Simulation summary

At the rev-vdW-DF2 level, solid Ti(C9H18N2O)2 (C9H18N2O has SMILES CC1(C)C[N-]CCOCC[N-]C1) (molecular solid, P21/c, 4 f.u. per primitive cell, assumed isostructural with the zirconium analogue) shows a D<sub>calc</sub> of 1.337 g/cm^3 and a lattice repeat distance along the unique axis of 11.064 Å.
According to r2SCAN+rVV10, a C atom (in C7H6O; bonded to H and 2 C; one of 5 alike) of reacted benzaldehyde (inserted into a surface Si-Si bond) on OH- and H-passivated Si(100)-2×1 (one of each per dimer, OH lining one side of the row and H the other) (surface coverage 0.85 nm⁻²) (remark: other products may be lower) has a C–H bond length of 1.08 Å, a r(C-C) of 1.39 Å and a perpendicular height above the outermost heavy atom of the adsorbate-free substrate of 2.8 Å.
According to PBEsol on rescaled r2SCAN geometries, a free-standing [111] nanowire (d = 0.57 nm) of cubic AlIr (space group Pm-3m, cubic) (10 atoms per unit cell, composition Al<sub>5</sub>Ir<sub>5</sub>) has a broadened density of states at the Fermi level (E<sub>F</sub> in the band gap) of 0.505 states/(eV atom).
According to PBE0-D3(BJ), the gas-phase reaction ZnH(CF3) → Zn + CHF3 (remark: not checked against measurements) has an enthalpy of activation at 298 K (one step) of 310.6 kJ/mol and a ΔS‡ (298 K, 1 bar), one step of 28 J/(mol K).
According to HSE06 ΔSCF on r2SCAN+rVV10 geometries, a C atom (bonded to H, N and C, and to N of the surface; one of 2 alike) of intact adsorbed pyridine on bare β-Si3N4(0001) (coverage 0.67 per nm²) (remark: its lab check passed, but had no case like this; the surface is metastable, as it has a lower form) has a C 1s core-level binding energy (CLBE, from the surface's pre-adsorption vacuum level, aligned to one measured peak) of 291.76 eV.
At the r2SCAN+rVV10 level, the reaction O-[C6H11]* + Hf(NMe2)4 → O-Hf(NMe2)3* + [C6H11]NMe2 (Hf(NMe2)4 = tetrakis(dimethylamido)hafnium) at a full inhibitor layer of 3-hexyne (bound by hexyne + H* → C6H11*; 2.5 per nm²) on a-HfO<sub>2</sub> (6.7 OH/nm²) (A = 1.19 nm² per cell) (remark: an unconfirmed saddle; one patch of a glass that a learned potential made) shows a C–N distance between the reacting atoms in the transition state of 1.49 Å, a Hf–O distance between the reacting atoms in the transition state of 2.11 Å, a C–O distance between the reacting atoms in the transition state of 1.88 Å and a Hf–N distance between the reacting atoms in the transition state of 2.37 Å.
At the HSE06 + transition-state theory with a kT/h prefactor level, a •N=Si2 center near the Si<sub>3</sub>N<sub>4</sub> interface with polar GaN surfaces (3.3 Å into the amorphous Si3N4 from interface 2, the N face, (000-1), of GaN against Si3N4, total charge 0, reaction: N-H → bare N + H on a nearby anion) (remark: one path at one site in one model; the reactants have a lower arrangement; not checked against measurements) shows a log10 of the ZPE-corrected forward rate constant in s⁻¹ at 125 °C of -7.2 and a log10 of the ZPE-corrected forward rate constant in s⁻¹ at 400 °C of 1.2.
At the DFT (r2SCAN) level, fluorine substituting for oxygen in amorphous InGaZnO<sub>4</sub> (in place of an O atom that had two Ga neighbors at 1.85 and 1.86 Å and one Zn neighbor at 2.11 Å) (remark: a learned potential made the glass; not checked against measurements; one site in one model) shows a V_O filling energy per ½F<sub>2</sub> (charge 0 vacant, +1 occupied, ε<sub>F</sub> at the CBM, negative if energy is released) of -4.74 eV and a V_O filling energy per ½F<sub>2</sub> (charge +2 vacant, +1 occupied, ε<sub>F</sub> at the CBM, negative if energy is released) of -4.54 eV.
At the harmonic transition-state theory on optB88-vdW//rev-vdW-DF2 level, the surface reaction CH<sub>2</sub>NH_ads → CHNH_ads + H_ads on CoSi<sub>2</sub>(110), Co/Si termination (remark: the same calculation in rev-vdW-DF2 missed its lab check on barriers) shows a lg(k<sub>fwd</sub>/s⁻¹) at 200 °C of 6.8, a lg(k<sub>fwd</sub>/s⁻¹) at 300 °C of 7.8, a lg(k<sub>fwd</sub>/s⁻¹) at 400 °C of 8.6, a log10 k<sub>b</sub> (s⁻¹ per site, unit coverages) at 300 °C of 9.4 and a log10 of the probability of reaction per surface impingement from the gas at 300 °C of 0.0.
At the r2SCAN-D4//ωB97X-D3(BJ) level, the gas-phase dissociative ionization e⁻ + Mo(NtBu)2Cl2 → Mo(NtBu)2Cl⁺ + Cl + 2 e⁻ (remark: not checked against measurements) shows a reaction threshold energy from thermochemistry at 0 K of 11.48 eV.
According to HSE06-D3(BJ)//r2SCAN+rVV10, the reaction O-H* + (O)2Si(SiCl3)Cl* → (O)3Si(SiCl3)* + HCl (later ligand exchange; following O-H* + Si2Cl6 → O-Si(SiCl3)Cl2* + HCl and then O-H* + O-Si(SiCl3)Cl2* → (O)2Si(SiCl3)Cl* + HCl; the grafted Si is bonded to two O of the surface; SiCl3 = trichlorosilyl) on a-SiO<sub>2</sub> with 4.1 OH/nm² (A = 1.45 nm² per surface cell) (remark: not checked against measurements; may be largely strain; one patch of a glass that a learned potential made) has an overall reaction energy, products separated of 2.24 eV, a reaction energy to the adsorbed products, before desorption of 2.00 eV and a product desorption energy of 0.24 eV.
At the DFT (r2SCAN) level, an additional B atom in a-MoN (in one cell, at the most stable site, with nearby atoms N 1.42, N 1.44, N 1.48, Mo 2.41, Mo 2.55, Mo 2.66 Å away) (remark: a learned potential made the glass) shows a B vib. freq. (lowest of 3, fixed host) of 469 cm^-1, a ν<sub>2</sub> of B (fixed host, ν<sub>1</sub> ≤ ν<sub>2</sub> ≤ ν<sub>3</sub>) of 861 cm^-1 and a highest of the three normal-mode frequencies of boron in a rigid host of 1089 cm^-1.
At the DFT (PBEsol) level, planar-constrained hexagonal h-GaN with 41.7% of the cations replaced by Sc (epitaxially strained to the (0001) plane of the wurtzite phase at -1% biaxial strain, single Ga<sub>28</sub>Sc<sub>20</sub>N<sub>48</sub> SQS) (remark: not checked against measurements) shows an a-axis length of 3.298 Å and a c-axis lattice constant of 4.838 Å.
According to r2SCAN+rVV10, a Pca2_1 HfO<sub>2</sub>(001) ferroelectric capacitor with Si-terminated CoSi<sub>2</sub>(001) electrodes under short-circuit boundary conditions (8 cation planes thick, fluorite-type CoSi2 strained to fit the film, abrupt single-domain model, polarization counted from cubic fluorite, planes counted from the interface that the polarization points away from) (remark: not checked against measurements; the electrode is strained by up to 5.6%) has a layer-resolved density of states at E<sub>F</sub> for cation layer 7 of 0.0056 per eV per cation and a layer-resolved density of states at E<sub>F</sub> for cation layer 8 of 0.16 per eV per cation.
According to ωB97M-V/C-PCM//B3LYP-D4, Ge–F bond cleavage in Ge(OH)<sub>3</sub>-F by H<sub>3</sub>PO<sub>4</sub> in aqueous solution (associative pathway, 3 additional explicit waters, etchant concentration 1 mol/L) (remark: this method missed its lab check) has a relative Gibbs energy of the pre-reactive complex (25 °C, separated reactants as zero) of 8.2 kJ/mol, a Gibbs free energy of the first transition state (Ge-O bond formation and 2 H transfers) relative to the separated reactants at 25 °C of 26.3 kJ/mol, a ΔG(INT) vs. separated reactants (adduct, 25 °C) of -8.7 kJ/mol, a Gibbs free energy ΔG at 25 °C of the second transition state, in which the Ge–F bond breaks and H is transferred, referenced to infinitely separated reactants of 32.1 kJ/mol and a ΔG<sub>PC</sub> relative to isolated reactants (T = 25 °C) of 33.6 kJ/mol.
According to transition-state theory on r2SCAN on r2SCAN+rVV10 geometries, one triplet O2 molecule in a-SiC:H with 42 at.% H (modeled as Si<sub>40</sub>C<sub>44</sub>H<sub>60</sub>) (remark: not checked against measurements; the glass is a bond-switching model; the search can miss sites where the gas takes an electron or reacts; uncertain by an order of magnitude or more; a real film may be far more permeable; in some cells the gas is partly an ion, which semilocal DFT favours, or another electronic state may be lower) has a log10 permeability in mol/(m s Pa) at 25 °C (dilute-gas limit, median of 5 cells) of -46.2, a log10 permeability in mol/(m s Pa) at 200 °C (dilute-gas limit, median of 5 cells) of -34.9 and a log10 permeability in mol/(m s Pa) at 400 °C (dilute-gas limit, median of 5 cells) of -29.0.
According to PBE0-D3(BJ)//ωB97X-D3(BJ), the gas-phase ion-pair formation e⁻ + WOCl4(SMe2) → WOCl4⁻ + Me2S⁺ + e⁻ (remark: not checked against measurements) has a reaction threshold energy from thermochemistry at 0 K of 5.62 eV.
According to optB88-vdW//r2SCAN+rVV10, the reaction Si2H6 → SiH2(SiH3)* + H* (opening one of the surface's Si-Ge bonds) on Si<sub>0.5</sub>Ge<sub>0.5</sub>(100)-(2×1):H (1 H per dimer atom) (A = 1.22 nm² per cell) (remark: not checked against measurements; one random arrangement of the alloy) has a reaction energy from the separated reactants to the adsorbed products of -0.49 eV.
According to DFT (PBEsol), rhombohedral Ba<sub>2</sub>Mg<sub>17</sub> (space group R-3m, rhombohedral) (geometry optimized at the r²SCAN level) has a ballistic conductance per unit area across the (0001) plane of 0.377 ×10¹⁵ S/m², a ballistic conductance per unit area across the (10-10) plane of 0.332 ×10¹⁵ S/m², a ballistic conductance per unit area across the (11-20) plane of 0.330 ×10¹⁵ S/m² and a ballistic conductance per unit area across the (10-11) plane of 0.342 ×10¹⁵ S/m².
At the r2SCAN+rVV10 level, the reaction Si-N + H2O → Si-OH + H-N of one molecule with one Si-N bond in hydrogenated silicon nitride glass (SiN:H, H atomic fraction 20%) represented by Si<sub>44</sub>N<sub>62</sub>H<sub>26</sub> (one site picked for a low TS, d(Si–N) = 1.74 Å, CN(attacked Si) = 4 N, CN(leaving N) = 1 H + 2 Si, angles to the bond at N = 115°, 124°) (remark: the glass is a bond-switching model; the attacked bond doesn't fully break) shows a zero-point energy (ZPE) contribution to the transition state energy, referenced to the isolated molecule and the empty glass of 0.02 eV and a ZPE correction to the reaction energy (from the gas-phase molecule and pristine glass) of 0.16 eV.
At the transition-state theory on ωB97M-V//PBE0-D3(BJ) level, the gas-phase reaction ZnCl(NHEt) → ZnCl(NH2) + C2H4 (remark: not checked against measurements) shows a log10 of the first-order rate coefficient at the high-pressure limit, in s⁻¹, at 200 °C of -17.6, a log10 of the first-order rate coefficient at the high-pressure limit, in s⁻¹, at 300 °C of -12.3 and a log10 of the first-order rate coefficient at the high-pressure limit, in s⁻¹, at 400 °C of -8.5.
At the scalar-relativistic PBE0 level, a free pair of neutral carbon and barium atoms (lowest electronic state found, classical scattering, repulsive part of the potential, vs. center-of-mass energy) (remark: not checked against measurements) shows a σ<sub>MT</sub>(E = 100 eV) of 3.01 Å², a σ<sub>MT</sub>(E = 300 eV) of 1.73 Å², a σ<sub>MT</sub>(E = 1000 eV) of 0.808 Å² and a σ<sub>MT</sub>(E = 3000 eV) of 0.352 Å².
According to PBE0-D3(BJ), the gas-phase reaction SiH2Cl2 + H2O → SiH2Cl(OH) + HCl has a magnitude of the imaginary vibrational frequency at the first-order saddle point of 262 cm^-1, an O-H distance of the breaking bond at the TS of 1.078 Å, a Si-Cl distance of the breaking bond at the TS of 2.570 Å, a TS Cl-H bond distance (bond being made) of 1.718 Å and a TS Si-O bond distance (bond being made) of 1.778 Å.
At the r2SCAN-D4/SMD//B3LYP-D4 level, the aqueous cleavage of the Si-N bond of SiF3-NHSiH3 (a cluster model of silicon nitride) by HF with H3O⁺ (3 further explicit waters, etchant at 1 mol/L, its parts already together, associative path) (remark: this method missed its lab check; the vibrations don't confirm a saddle) shows a ΔG<sub>TS1</sub> referenced to the separate reactants (Si–F bond making and H transfer, T = 25 °C) of 31.7 kJ/mol.